* KPH2 (space group P21/m): r2SCAN+rVV10 magnetic moment per atom 0.00 μ_B/atom
* LaGeBi (space group Cmcm): r2SCAN+rVV10 magnetic moment per atom 0.00 μ_B/atom
* Co2SmSi2 (space group I4/mmm): DFT (r2SCAN) (remark: 4f moments left out) magnetic moment per atom 0.00 μ_B/atom
* Al3Be2RuTh3 (space group P-62m): DFT (r2SCAN) magnetic moment per atom 0.00 μ_B/atom